Computed values

- pristine (-111) facet of m-HfO2, C atom (bonded to 2 O and C, and to O of the surface) of intact adsorbed CF3COOH, coverage 0.76 per nm²: r2SCAN ΔSCF on r2SCAN+rVV10 geometries (remark: its lab check passed, but had no case like this; at best metastable, as a reacted form is lower; a bond of the surface opens) EB(C 1s) (adsorbate-free surface E_vac = 0, calibrated to one experimental line) 294.81 eV